Calculated properties

1. cubic FeMnSi2 (Fm-3m), substitutional Re on the Mn site, sublattice concentration 1/8: r2SCAN+rVV10 substitution energy 0.8 eV